First-principles data

compound & symmetry & system & theory & remark & energy of formation [eV per atom] \\
\hline
Hf3S3Se2Te & P3m1 & - & LDA & doubtful: it includes the strain energy of another functional's geometry & -1.4 \\
In$_4$MgS$_3$ & P2/c & - & vdW-DF-cx & doubtful: it includes the strain energy of another functional's geometry & -0.4 \\
Sn$_3$Si$_3$C$_4$Ge$_2$ & Pmm2 & - & PBEsol & - & 0.3 \\
Lu$_3$S$_4$ & C2/m & - & r2SCAN & - & -2.3 \\
YRh3Si2 & P6/mmm & - & r2SCAN & - & -1.1 \\
KRhAu3C6N6 & P312 & - & r2SCAN & - & 0.2 \\
BeHgZn₃S₅ & Imm2 & - & PET-OMAD-S (machine-learned potential) & - & -0.7 \\
SrZnYTaO$_6$ & F$\bar{4}$3m & - & PBEsol & - & -2.7 \\
BaGdGe$_2$ & Cmcm & - & PET-OMat-S (machine-learned potential) & - & -0.7 \\
V$_2$Cu$_3$Pd$_3$ & Fmmm & - & optB88-vdW & doubtful: it includes the strain energy of another functional's geometry & 0.0 \\
Sr$_2$Cu$_2$Al & R$\bar{3}$m & - & r2SCAN+SOC & - & -0.2 \\
Ga$_3$Se$_2$ & R$\bar{3}$m & - & SevenNet-0 (machine-learned potential) & doubtful: it relaxed to a cell whose proportions differ from the given one's by over 8% & -0.3 \\
LiAgHgSiS$_4$ & Pc & - & PBEsol & - & -0.6 \\
Ag$_5$Pd$_5$Sn$_2$ & Pmm2 & Pmm2-type order, 58% pairs of dissimilar atoms & PBEsol & - & -0.2 \\
RbPbIBr$_2$ & Cmc2$_1$ & - & AM05 & - & -1.4 \\
FeIrPt₆ & I4/mmm & - & rMS-RPBEl & - & -0.1 \\